First-principles data

r2SCAN run on PbTi3O7 (P21/m) finished: lattice constant a = 6.611 Å, lattice constant b = 3.814 Å, lattice constant c = 10.77 Å, density = 5.718 g/cm³, mean distance to the nearest neighbour = 1.913 Å, β of the conventional cell = 98.19 °; vs expt.: density = 5790 kg/m³ (monoclinic)
r2SCAN run on Ir2Si (Pnma), Mn incorporated on the Si sublattice, 1 out of 8 finished: lattice constant a = 5.258 Å, lattice constant b = 4.002 Å, lattice constant c = 7.690 Å, mean distance from the doped site to its 7 nearest neighbours = 2.544 Å, change in volume per atom = 0.253 %
r2SCAN run on Pb2Sn3HgTe6 (P-1) finished: lattice constant a = 4.497 Å, lattice constant b = 8.975 Å, lattice constant c = 10.17 Å
HSE06 run on Cs2Li3Br5 (C2/m), Se substituting for Br (4-fold site), 1 in 15 finished: lattice constant a = 15.60 Å, lattice constant b = 4.455 Å, lattice constant c = 10.10 Å, mean distance from the doped site to its nearest neighbour = 2.508 Å, change in volume per atom = 0.152 %